Simulation summary

r²SCAN ΔSCF on r²SCAN+rVV10 geometries run on Ru(0001), with a quarter layer of O in hcp hollows (2×2), surface Ru atom (bonded to 9 Ru, and to Cl of the adsorbate; 1.2 Å below the adsorbate-free surface's top heavy atom; one of 2 alike) beside reacted PCl3 (split into ClP (on O and Ru) and 2 × Cl (on Ru)), coverage 0.99 per nm² (remark: its lab check passed, but had no case like this; other products may be lower) finished: EB(Ru 3d5/2) (EF = 0, calibrated to one experimental line) = 279.54 eV, Ru 3d5/2 core-level shift with respect to the substrate line = -0.45 eV, initial-state part of BE(Ru 3d5/2) − BE(substrate Ru 3d5/2) = -0.39 eV, Ru 3d5/2 XPS shift due to final-state effects, measured from the substrate's own peak = -0.06 eV